Computed values

monoclinic intermetallic LaPd (No. 11) | DFT-LDA | atomic volume 23.8 Å³ per atom
rhombohedral intermetallic Rh₂Co₄Pt (No. 160) | GGA-PBEsol | atomic volume 12.3 Å³ per atom